Simulation summary

According to a learned potential (on structures that it relaxed and DFT didn't), CuTiO3 (#2) (ion: Cu, by: vacancy, directions: 1) has an Em(V_Cu) along the lowest-barrier path (MLIP) of 0.40 eV.